Q: What does HSE06 on r2SCAN geometries give for an O atom (bonded to 2 In, 1 Ga and 1 Zn at 1.88 to 2.17 Å) in amorphous-phase InGaZnO4 (pristine structure from quench run 1) (remark: such values missed their lab check; a learned potential made the glass; the sign means little, as η is near 1)?
A: The quadrupole coupling C_Q of ¹⁷O is -1.92 MHz.